NaCuC2 (sodium copper carbide) in P4/mmm, tetragonal | DFT (PBEsol) | formation energy per atom 0.42 eV atom⁻¹
ScTaO4 (scandium tantalum oxide) in Pmn2_1, orthorhombic, P substituting for O (P_O) (site 2 of 4), substitution level 1/16 | DFT-LDA (remark: doubtful) | calculated largest spacing between adjacent energy levels near the Fermi level 1.181 eV
CrSeBr in Pmmn, orthorhombic, two-dimensional structure, 2-layer slab | rVV10+SOC | total magnetic moment per atom 1.00 Bohr magnetons per atom
BaMgO2 (barium magnesium oxide) in Pnma, orthorhombic, (001)-oriented surface, slab thickness = 18.0 Å | DFT (PBEsol) | specific surface energy 0.86 J/m²
Y3AlC3 (yttrium aluminum carbide) in Pmma, orthorhombic, Sn substituting for Al (Sn_Al), substitution level 1/4 | DFT (r2SCAN) | near-Fermi-level density of states (DOS, window half-width ≈ 0.4 eV) 0.288 states/eV per atom
Ba-Sr-Ca compound Ba2SrCa in P4mm, tetragonal, (110)-oriented surface, slab thickness = 16.9 Å | PET-OMat-S (machine-learned potential) | specific surface energy 0.24 J/m²
Cs2SrMgBr6 (cesium strontium magnesium bromide) in Fm-3m, cubic, La substituting for Sr (La_Sr), 25% La-doped | DFT (PBEsol) (remark: doubtful: the moment doesn't fit the electron count, so bands are partly filled on this k-mesh) | calculated largest spacing between adjacent energy levels near the Fermi level 4.023 eV | calculated E_LUMO − E_HOMO 0.000 eV
MgScRhPd in F-43m, (110) surface, 8.9 Å film | r2SCAN+SOC | specific surface energy 1.48 J/m²
Mg-Ir-Co-Al compound MgIrCoAl in F-43m, cubic, (110)-oriented surface, slab thickness = 16.8 Å | DFT (PBEsol) | average nearest-neighbor distance 2.535 angstrom | film thickness (nucleus to nucleus) 15.52 angstrom | minimum atomic pair distance r_min 2.456 angstrom
CrAsTe in P213, neutral As-on-Cr antisite, 24-atom cell | PBEsol+DMFT | highest long-lived on-site d-electron moment in the paramagnetic (PM) phase 3.410 Bohr magnetons | largest unscreened (instantaneous) d-shell local moment 3.613 Bohr magnetons
Sr6Si2SO in C2/m | vdW-DF (remark: doubtful: the cell and its end members may not have kept one structure) | enthalpy of mixing ΔH_mix from the Imma end members Sr3SiO and Sr3SiS 25.78 meV per atom
Ti2Ni in I4/mmm, (001) surface, 14.4 Å film | DFT (PBEsol) | E_vac − EF 3.91 eV
ScBiSe in P4/nmm, (110) surface, 5.4 Å film | r2SCAN+SOC (remark: doubtful) | near-Fermi-level density of states (DOS, window half-width ≈ 0.2 eV) 0.631 states/eV per atom
La8Te11S in C2, monoclinic | DFT (PBEsol) | electron effective mass m* 0.43 m₀
HfZr3C2 in P-3m1, Si substituting for C (next to 6 Zr), 1 in 12 | DFT (PBEsol) (remark: doubtful: the average over energy may be far from the value at the Fermi level itself, and can even change the other way) | near-Fermi-level density of states (DOS, window half-width ≈ 0.4 eV) 0.812 states/eV per atom
Y2Zr2N3 (yttrium zirconium nitride) in C2/m, monoclinic, (001)-oriented surface, slab thickness = 5.5 Å | PET-OMat-S (machine-learned potential) | specific surface energy 1.31 J/m²
Ba2Pt3ZnSi4 (barium platinum zinc silicide) in P-4m2, tetragonal, neutral Zn on the Pt site (Zn_Pt) (5-fold site), 30-site supercell, all Δμ = 0 relative to the elemental phases | DFT (PBEsol) | ΔEf 1.61 eV
RbGdTe4 (rubidium gadolinium telluride) in P4/nbm, tetragonal, (100)-oriented surface, slab thickness = 6.8 Å | DFT (PBEsol) | average nearest-neighbor distance 2.986 angstrom | film thickness (nucleus to nucleus) 5.560 angstrom | minimum atomic pair distance r_min 2.789 angstrom
CoPd2PtSe6 in R-3 | DFT (PBEsol) | near-Fermi-level density of states (DOS, window half-width ≈ 0.4 eV) 0.562 states/eV per atom | shear modulus (VRH average) 28.74 GPa | Young's modulus E in the Hill approximation 77.08 GPa | C11 137.1 GPa | C12 72.46 GPa | C13 57.74 GPa
rock-salt PbSe in Fm-3m, cubic, Si substituting for Pb (Si_Pb), 6.25% Si-doped | r2SCAN+rVV10 | unit-cell edge length a 6.135 angstrom | mean distance between the dopant and its 6 nearest neighbours 2.981 angstrom | relative change in mean atomic volume -0.636 %
YPdGa in Pnma, (001) surface, 7.5 Å film | DFT (PBEsol) | near-Fermi-level density of states (DOS, window half-width ≈ 0.2 eV) 0.715 states/eV per atom
Ge5Si in P2_1/m, monoclinic, (010)-oriented surface, 6.0 Å thick hydrogen-passivated film | hybrid DFT (HSE06) | centre-to-centre vertical distance between the film's highest and lowest atoms other than hydrogen 3.958 angstrom | shortest distance between non-H atoms 2.388 angstrom
TaAsTe in Immm, (001) surface, 6.4 Å film | MS0 (remark: doubtful: it includes the strain energy of another functional's geometry) | specific surface energy 1.15 J/m²
Ta2PdS6 (tantalum palladium sulfide) in C2/m, monoclinic, Ge substituting for S (Ge_S) (site 3 of 3), substitution level 1/18 | r2SCAN+D3(BJ) | ΔE_sub 2.70 eV
triclinic double perovskite Sr2MgMoO6, P substituting for O (P_O) (site 1 of 3), substitution level 1/18 | DFT (r2SCAN) | total magnetization of the cell 1 Bohr magnetons | maximum spin magnetic moment on a single atom 0.480 Bohr magnetons
Mg-Au-Sn compound Mg8Au3Sn2 in Cmmm, orthorhombic | hybrid DFT (HSE06) (remark: doubtful: it includes the strain energy of another functional's geometry) | formation energy per atom -0.35 eV atom⁻¹
Ba-Cu-Al compound BaCu2Al3 in Cmcm, orthorhombic, Au substituting for Cu (Au_Cu), substitution level 1/8 | hybrid DFT (HSE06) | near-Fermi-level density of states (DOS, window half-width ≈ 0.4 eV) 0.218 states/eV per atom
LiBS2 in I-42d, tetragonal | DFT (PBEsol) | electron effective mass m* 0.41 m₀
Fr2Pd3Te4 (francium palladium telluride) in Fmmm, orthorhombic, Cs substituting for Fr (Cs_Fr), substitution level 1/8 | DFT (r2SCAN) | unit-cell edge length a 6.993 angstrom | b 12.03 angstrom | c-axis length 15.14 angstrom | mean distance between the dopant and its 17 nearest neighbours 4.186 angstrom | relative change in mean atomic volume -0.312 %
Y-Au-Al compound YAu8Al2 in C2/m, monoclinic, (110)-oriented surface, slab thickness = 12.1 Å | SG4 (remark: doubtful: it includes the strain energy of another functional's geometry) | specific surface energy 1.43 J/m²
V-Ru-Ni-Ga compound VRuNiGa in I-4m2, tetragonal, (100)-oriented surface, slab thickness = 3.8 Å | DFT-LDA | E_vac − EF 4.93 eV
Y8CuSe7 (yttrium copper selenide) in I4/mmm, tetragonal | hybrid DFT (HSE06) | near-Fermi-level density of states (DOS, window half-width ≈ 0.4 eV) 0.388 states/eV per atom